BiTaS4 in Cm, neutral Bi vacancy, 36-atom cell by r2SCAN+D3(BJ) -> average nearest-neighbor outward relaxation at the defect site 0.020 angstrom, maximum host-atom displacement Δr_max 0.908 angstrom
gamma′-Co3Ti by AM05 -> calculated bandgap 0.00 eV
ordered Hf0.5Zr0.5SnS4 in No. 6 by r2SCAN+D3(BJ) -> volume 22.8 A^3/atom
fluorite-type NiSi2 (1 1 1) surface, 12.4 Å film by DFT (LDA) (remark: doubtful: it includes the strain energy of another functional's geometry) -> surface energy γ 1.32 J/m²
ordered In0.6Al0.4As0.8Sb0.2 (11-20) surface in No. 160, 4.3 Å film by DFT (PBE) -> ionization potential (IP) 5.25 eV
ordered Cd0.75Hg0.25Te in No. 221 by DFT (LDA) (remark: doubtful: the cell and its end members may not have kept one structure) -> energy of mixing ΔE_mix (reference states: CdTe and HgTe, both in space group Fm-3m) 0.317 meV atom⁻¹
ordered Hf0.5Zr0.5SiO4 in No. 115, oxygen-site nitrogen (NO) (site 1 of 4), 12.5% N by DFT (PBEsol) -> total magnetization of the cell 1 μB, largest local magnetic moment (spin contribution) 0.529 μB
ordered PtNiGe0.75Si1.25 in No. 6 by DFT (PBEsol) -> E_f -0.56 eV per atom
CuGaPCl in R3m by DFT (PBE) -> θD^el 321.6 K
ordered K0.5Na0.5MgF3 in No. 123, potassium-site cesium (CsK), 1 in 4 by PET-OMat-S (machine-learned potential) -> substitution energy E_sub 0.69 eV
NiLa2S4 in No. 139 by MACE-MPA-0 (machine-learned potential) (remark: without LO-TO splitting) -> ω_max(Γ) 268 cm^-1
Al2InAs3 (1 0 0) surface in No. 119, 8.2 Å film by DFT (PBEsol) -> ionization potential (IP) 5.17 eV
ordered Mg0.5Hg0.5S (1 1 0) surface in No. 123, 10.9 Å film by DFT (PBEsol) -> electron work function 5.05 eV
4H-Ag (10-10) surface in No. 194, 7.4 Å film by DFT (PBEsol) -> DOS near EF (about ±0.2 eV) 0.267 states/eV per atom
Rb in No. 229, barium on a lattice site (BaRb), 1 in 32 by rev-vdW-DF2 -> DOS near EF (about ±0.4 eV) 0.959 states/eV per atom
Si2CGe (11-20) surface in No. 160, 6.8 Å film by PBE+D3(BJ) -> electron work function 4.64 eV
4H-SnS2 in P63mc, sheet, 2 layers by PBEsol+D3(BJ) -> ionization potential (IP) 6.62 eV [measured: SnS2 (P-3m1): ionisation energy = 6.44 eV (single crystal, 300 K, slight surface contamination, possible band bending, XPS)]
Cd2ZnMg3S3Se3 in No. 157 by DFT (PBE) (remark: doubtful: it includes the strain energy of another functional's geometry) -> energy of mixing ΔE_mix (reference states: MgCdSSe and MgZnSSe, both in space group P3m1) -4.047 meV atom⁻¹
SnNiBr6 in No. 146, atomically thin sheet, 2 layers by HSEsol -> net spin moment 0.25 μ_B/atom
NiKPS4 in No. 136, neutral nickel monovacancy (VNi) (site 2 of 2), 28-atom cell by DFT (r2SCAN) -> total magnetization of the cell 2.001 μB, largest local magnetic moment (spin contribution) 0.505 μB
In, (10-11)-oriented slab, about 12 Å thick, with Sb for the outermost In by PW91 -> electron work function 4.46 eV
CuH2 (1 0 0) surface in No. 136, 6.3 Å film by DFT (LDA) -> surface energy γ 0.25 J/m²
TiSiO4 in Pmc21 by DFT (PBEsol) -> Voigt–Reuss–Hill shear modulus 22.90 GPa, Young's modulus (Voigt–Reuss–Hill average) 45.74 GPa, Poisson's ratio (Hill) -0.001, polycrystalline P-wave velocity 4.702 km/s, polycrystalline shear wave velocity 3.327 km/s
Cr, (001)-oriented slab, about 10 Å thick by DFT (r2SCAN) (remark: doubtful) -> electron work function 4.02 eV